Calculated properties

## c-In$_2$O$_3$, zinc substituting for indium (ZnIn), defect charge +1, spin quantum number 1, In lattice site coordinated to 6 O, ⟨d⟩ = 2.19 Å, point symmetry approx. C2
HSE results
remark: a lower, rearranged state exists
net spin magnetization summed over all In sites: -0.05 electrons
net spin magnetization summed over all O sites: 2.05 electrons
net spin magnetization summed over all Zn sites: 0.01 electrons